compound, symmetry, method, lowest optical phonon at the zone centre (negative if imaginary) [cm⁻¹]
TiV₃, No. 129, PBEsol, 39.27